Simulation summary

crystal & space group & system & method & remark & result \\
\hline
gas-phase dissociation BH(tBu)2 → B(tBu)2 + H & - & - & B2GP-PLYP-D3(BJ)//ωB97X-D3(BJ) & not checked against measurements & bond cleavage energy at 0 K 4.31 eV \\
freestanding polar orthorhombic (Pmn2_1) HfO₂ (100) slab with 8 cation layers & - & 2 adsorbed H₂O per face per 39 Å² surface unit cell, indices based on a 3.4 × 5.1 × 3.8 Å unit cell & one-shot HSE06 on r2SCAN+rVV10 orbitals and geometries & not checked against measurements; sensitive to the arrangement of H; the k-mesh can miss a band edge & depth of the bulk conduction band minimum below the mean vacuum level of the two faces 2.17 eV \\
OH-covered amorphous SiO₂ (4.1 nm⁻²) & - & etch step (*O)3Si(OH) + HF(g) + NH3(g) → (*O)2SiF(OH) + *OH + NH3(g) (HF breaking the Si-O back bond, with NH3 as the proton's relay), Si site with initial Si–O bond lengths of 1.59, 1.61, 1.64 and 1.65 Å, cell area 1.45 nm² & HSE06-D3(BJ)//r2SCAN+rVV10 & not checked against measurements; a proton is already shared or passed in the adsorbed state; one patch of a glass that a learned potential made; one site of one small amorphous model; the surface is metastable, as it has a lower form & co-adsorption energy of both molecules before reaction (negative if bound) -1.76 eV \\
a shorted capacitor of polar (Pca21) Hf0.5Zr0.5O2 (001) between O-ended RuO2(100) electrodes & - & 8 cation planes thick, ordered alloy, rutile RuO2 strained to fit the film, abrupt single-domain model, polarization counted from cubic fluorite, with 1/2 O added and 1/2 H added for each outermost cation at its top interface, polarized away from the top interface, at the interface that the polarization points toward & r2SCAN+rVV10 & not checked against measurements; the film became distorted at an interface; the film reconstructed here & interlayer spacing between the last cation layer of the film and the first electrode layer 1.52 Å; buckling of the interfacial electrode plane 0.51 Å; electrode Bader charge (half nearest the interface) -2.12 e/nm²; average net charge on the film's outermost oxygen atoms from Bader analysis -1.14 e; Δz_max of the film's O beyond its outermost cations 1.28 Å \\
amorphous Ga-Zn-O with Ga:Zn = 1:5 & - & O atom (bonded to 1 Ga and 2 Zn; 1.78 Å from the defect) at interstitial H (charge -1; as a hydroxyl; nearest metals Zn at 2.5 Å, Zn at 2.5 Å, Zn at 2.8 Å, Zn at 2.9 Å and Ga at 3.0 Å) & r2SCAN & not checked against measurements; a learned potential made the glass; metals trap two of the electrons, and in HSE06 such forms are almost never as stable as charge +1; includes a lasting rearrangement of the glass; without the cell's charged background, about 0.2 eV higher per unit of positive charge; with the core hole its sign may differ & O 1s XPS binding energy shift (initial-state approximation) referenced to the mean of all O sites in the defect-free film 0.29 eV; ΔE_B(O 1s, initial state) with respect to the same site in the defect-free cell 0.49 eV \\
zinc-blende ZnS & F-43m & Ag on Zn's site, net spin 2 μB at charge +1 and 1 μB at charge 0 & r2SCAN & one charge would lose its carrier to a band; depends on the cell's size; such energies were too low in their lab check & classical (Franck-Condon) emission energy for radiative electron capture at charge +1 2.61 eV; vertical hole photoionization energy of the defect in charge state +1 0.10 eV \\
HfZrO₄ & Pc & complex formed by Ga on the Hf site and W on the Hf site, polar orthorhombic polymorph, (001) planes occupied alternately by hafnium and zirconium, defect with net charge 0, electron spin 1/2 and symmetry close to C1 & DD-PBE0 on HSE06 geometries & - & spin population summed over all Ga atoms 0.00 electrons; spin population summed over all Hf atoms 0.01 electrons; spin population summed over all O atoms 0.21 electrons; spin population summed over all W atoms 0.74 electrons; spin population summed over all Zr atoms 0.04 electrons \\
the reaction CH3CH2I* → CH2CH2I* + H* on Mo(110) precovered with 3.6 PF3 per nm² & - & 1.12 nm² cell & harmonic transition-state theory on RPBE//rev-vdW-DF2 & the saddle is mainly another motion than the bond's breaking; further bonds break past the saddle & log10 k_fwd (s⁻¹) at 200 °C 7.7; log10 k_fwd (s⁻¹) at 300 °C 8.5; log10 k_fwd (s⁻¹) at 400 °C 9.0; log10 of the site-normalized backward rate constant in s⁻¹ at unit coverages, 300 °C 8.7 \\